{"compound": "Ti2CoS4(100) surface", "space_group": "C2/m, monoclinic", "system": "16.4 Å thick film", "method": "PBEsol+DMFT", "maximum PM-phase persistent d-shell moment [μ_B]": 0.603, "largest instantaneous d-shell magnetic moment [μ_B]": 1.600, "quasiparticle mass renormalization": 1.592}
{"compound": "ZnCu2SiSe3Te", "space_group": "Cm, monoclinic", "system": "neutral copper antisite on the tellurium site, 32-atom host supercell", "method": "mBEEF", "remark": "doubtful", "net μ_spin per cell [μ_B]": 0.333, "largest local spin magnetic moment μ_spin [μ_B]": 0.052}
{"compound": "Rb2CaCdF6", "space_group": "Fm-3m", "system": "neutral He interstitial, 40-atom cell, from the pure elements", "method": "r2SCAN+rVV10", "remark": "doubtful: it includes the strain energy of another functional's geometry", "E_f [eV]": 0.45}
{"compound": "Ga8AgCu3V2Zr2", "space_group": "Fmm2, orthorhombic", "method": "r2SCAN meta-GGA", "remark": "doubtful: the cells may be in different spin or electronic states, so their differences needn't come from the stated change", "volume [Å³/atom]": 15.5}
{"compound": "Zr3SiN", "space_group": "Cmcm", "system": "In substituting for Si, 1 in 6", "method": "HISS", "density of states N(E) averaged over approximately EF ± 0.4 eV [states/eV per atom]": 0.359}
{"compound": "Sc4Ga2O", "system": "(100) film, about 8 Å thick (on the ordered crystal's own axes), with Al for the outermost Sc", "method": "r2SCAN meta-GGA", "density of states N(E) averaged over approximately EF ± 0.2 eV [states/eV per atom]": 0.641}
{"compound": "AlPd3Sc2(10-10) surface", "space_group": "P-3m1, trigonal", "system": "11.7 Å thick film", "method": "HSE06 hybrid DFT", "calculated E_gap [eV]": 0.00}
{"compound": "CsLuTe2", "space_group": "R-3m", "system": "(11-20) surface, 8.8 Å film", "method": "DFT-LDA", "remark": "doubtful: it includes the strain energy of another functional's geometry", "surface formation energy [J m⁻²]": 0.46}